Computed values

According to r2SCAN, the (001) surface of FeNi5 (space group C2/m) has an E_surf of 2.47 J m⁻².